DFT results

According to r2SCAN meta-GGA, Sc3As2 (Pnma) has an elastic constant (C11) of 130 GPa, an elastic constant (C12) of 64.8 GPa, an elastic constant (C13) of 57.9 GPa, an elastic constant (C22) of 168 GPa, an elastic constant (C23) of 56.3 GPa and an elastic constant (C33) of 165 GPa.
According to r2SCAN meta-GGA, Ta2O3(SeO3)2 (P21/c) has an elastic constant (C46) of 3.3 GPa.
At the r2SCAN+rVV10 level, Ba2Mn2Sb2O (P63/mmc) shows an elastic constant (C11) of 89.8 GPa, an elastic constant (C12) of 39.1 GPa, an elastic constant (C13) of 28.3 GPa, an elastic constant (C33) of 76.3 GPa and an elastic constant (C44) of 37.8 GPa.
According to r2SCAN meta-GGA, KAgCr2O7 (Pnma) (remark: elastically unstable) has an elastic constant (C44) of -8.7 GPa, an elastic constant (C55) of 11.3 GPa and an elastic constant (C66) of 17.3 GPa.